compound & symmetry & case & method & remark & result \\
\hline
Pd$_2$Y$_2$Ge & Immm, no. 71 & fixed La$_2$Pd$_2$Ge cell & OFR2 & - & electronic DOS in a window of about ±0.2 eV centered on the Fermi energy 0.589 states/eV per atom \\
Co3PtN & Pm-3m & - & PBEsol+SOC & - & electronic DOS in a window of about ±0.2 eV centered on the Fermi energy 1.093 states/eV per atom; largest single-site spin moment (m$_{max}$) 1.515 Bohr magnetons; magnitude of the largest atomic orbital magnetic moment 0.130 Bohr magnetons \\
AgZnBaGe$_2$ & I-4m2, no. 119 & - & DFT-LDA & - & electronic DOS in a window of about ±0.2 eV centered on the Fermi energy 0.305 states/eV per atom \\
Hf$_3$Se$_2$ & I4/mmm, no. 139 & fixed Hf$_3$Te$_2$ cell & DFT-LDA & - & electronic DOS in a window of about ±0.2 eV centered on the Fermi energy 0.347 states/eV per atom \\
TaGeAs & I4mm, no. 107 & - & r²SCAN & - & electronic DOS in a window of about ±0.2 eV centered on the Fermi energy 0.389 states/eV per atom; Fermi-surface average of v$_F$ 7.467 10⁵ m/s \\
CuCo$_2$Y$_2$ & Immm, no. 71 & - & AM05 & - & electronic DOS in a window of about ±0.2 eV centered on the Fermi energy 0.915 states/eV per atom; electron spin polarization in an energy window around E$_F$ -12.42 %; largest single-site spin moment (m$_{max}$) 0.195 Bohr magnetons \\
CoSn2 & I4/mcm & +3% uniaxial strain along [110], other dimensions held & r²SCAN & - & electronic DOS in a window of about ±0.2 eV centered on the Fermi energy 0.460 states/eV per atom; strain energy per atom 10.25 meV per atom; uniaxial stress σ (positive in tension) 5.819 GPa \\
D022 Al$_3$V & I4/mmm, no. 139 & uniaxial strain ∥ [100]: +0.8% & GGA-PBEsol & - & electronic DOS in a window of about ±0.2 eV centered on the Fermi energy 0.252 states/eV per atom; Fermi-surface average of v$_F$ 1.991 10⁵ m/s; strain energy per atom 0.555 meV per atom; uniaxial stress σ (positive in tension) 1.528 GPa \\
Ta5Ru & C2/m & - & r²SCAN & - & electronic DOS in a window of about ±0.2 eV centered on the Fermi energy 0.667 states/eV per atom \\
A15 V$_3$Si & - & uniaxial strain ∥ [110]: -2% & HSE & - & electronic DOS in a window of about ±0.2 eV centered on the Fermi energy 0.846 states/eV per atom; strain energy per atom -2.371 meV per atom; uniaxial stress σ (positive in tension) -0.164 GPa \\
NbTaHfC$_3$ & P3m1, no. 156 & +2.4% equibiaxial strain in (11-20) & r²SCAN & - & electronic DOS in a window of about ±0.2 eV centered on the Fermi energy 0.281 states/eV per atom; intraband plasma frequency ω$_p$ (isotropic average) 5.549 eV; direction-averaged ρλ 11.94 10⁻¹⁶ Ω m²; strain energy per atom 25.14 meV per atom; average in-plane normal stress (+ tensile, − compressive) 14.17 GPa \\
InCu2Bi & Pmmn & - & r²SCAN & - & electronic DOS in a window of about ±0.2 eV centered on the Fermi energy 0.315 states/eV per atom; G$_H$ 29.54 GPa; Hill-averaged Young's modulus 78.92 GPa; ν$_{VRH}$ 0.336; polycrystalline P-wave velocity 3.559 km s⁻¹; speed of sound (shear waves, polycrystal) 1.769 km s⁻¹ \\
LaAg$_3$Ca$_2$ & P4/mmm, no. 123 & fixed Ca$_2$Mg$_3$La cell & GGA-PBEsol & - & electronic DOS in a window of about ±0.2 eV centered on the Fermi energy 0.806 states/eV per atom; intraband plasma frequency ω$_p$ (isotropic average) 4.093 eV; basal-plane Drude plasma energy ħω_p 4.159 eV; c-axis unscreened plasma energy 3.958 eV; direction-averaged ρλ 15.54 10⁻¹⁶ Ω m²; basal-plane resistivity scaling figure of merit (ρ$_{0λ}$) 14.99 10⁻¹⁶ Ω m² \\
ZnAg$_3$ & P6$_3$/mmc, no. 194 & - & HSE & - & electronic DOS in a window of about ±0.2 eV centered on the Fermi energy 0.224 states/eV per atom \\
InTa$_3$ & P4/mmm, no. 123 & - & HSE & - & electronic DOS in a window of about ±0.2 eV centered on the Fermi energy 0.396 states/eV per atom; Fermi-surface average of v$_F$ 4.850 10⁵ m/s; G$_H$ 85.95 GPa; Hill-averaged Young's modulus 220.9 GPa; elastic modulus C$_{11}$ 261.0 GPa; elastic modulus C$_{12}$ 150.0 GPa \\
AgZr$_2$Sc$_2$ & I4/mmm, no. 139 & - & GGA-PBEsol & - & electronic DOS in a window of about ±0.2 eV centered on the Fermi energy 1.267 states/eV per atom; G$_H$ 35.26 GPa; Hill-averaged Young's modulus 92.96 GPa; elastic modulus C$_{11}$ 143.9 GPa; elastic modulus C$_{12}$ 40.83 GPa; elastic modulus C$_{13}$ 72.30 GPa \\
NiAs-type ScTe & - & +2% equibiaxial strain in (11-20) & WC & - & electronic DOS in a window of about ±0.2 eV centered on the Fermi energy 0.892 states/eV per atom; Fermi-surface average of v$_F$ 2.813 10⁵ m/s \\
V$_2$Ta$_2$CN$_3$ & Pm, no. 6 & - & GGA-PBEsol & - & electronic DOS in a window of about ±0.2 eV centered on the Fermi energy 0.510 states/eV per atom; G$_H$ 219.5 GPa; Hill-averaged Young's modulus 541.3 GPa; ν$_{VRH}$ 0.233; polycrystalline P-wave velocity 7.553 km s⁻¹; speed of sound (shear waves, polycrystal) 4.456 km s⁻¹ \\
Cu$_2$Te$_2$S & C2/m, no. 12 & -3% equibiaxial strain in (001) & r²SCAN & - & electronic DOS in a window of about ±0.2 eV centered on the Fermi energy 0.495 states/eV per atom; strain energy per atom 6.799 meV per atom; average in-plane normal stress (+ tensile, − compressive) -1.510 GPa \\
Mn$_5$As & Cmmm, no. 65 & - & r²SCAN & doubtful: it relaxed to a cell whose proportions differ from the given one's by over 8% & electronic DOS in a window of about ±0.2 eV centered on the Fermi energy 0.731 states/eV per atom; electron spin polarization in an energy window around E$_F$ -42.64 %; G$_H$ 46.06 GPa; Hill-averaged Young's modulus 110.3 GPa; largest single-site spin moment (m$_{max}$) 4.077 Bohr magnetons; ν$_{VRH}$ 0.197 \\
HfSi & Cmcm, no. 63 & - & r²SCAN & - & electronic DOS in a window of about ±0.2 eV centered on the Fermi energy 0.248 states/eV per atom; G$_H$ 100.3 GPa; Hill-averaged Young's modulus 249.7 GPa; energy relative to the Pnma phase 3.79 meV per atom; ν$_{VRH}$ 0.245; polycrystalline P-wave velocity 5.398 km s⁻¹ \\
NbRuIrCu & Pmmm & - & r²SCAN & - & electronic DOS in a window of about ±0.2 eV centered on the Fermi energy 0.872 states/eV per atom; Fermi-surface average of v$_F$ 2.895 10⁵ m/s; intraband plasma frequency ω$_p$ (isotropic average) 4.723 eV; direction-averaged ρλ 8.978 10⁻¹⁶ Ω m² \\
NbTaN & P4/nmm, no. 129 & - & HSE & - & electronic DOS in a window of about ±0.2 eV centered on the Fermi energy 0.453 states/eV per atom; G$_H$ 120.2 GPa; Hill-averaged Young's modulus 315.3 GPa; elastic modulus C$_{11}$ 478.8 GPa; elastic modulus C$_{12}$ 176.1 GPa; elastic modulus C$_{13}$ 196.2 GPa \\
Ag$_2$ZrHf & P4mm, no. 99 & - & r²SCAN & - & electronic DOS in a window of about ±0.2 eV centered on the Fermi energy 0.529 states/eV per atom; Fermi-surface average of v$_F$ 4.725 10⁵ m/s \\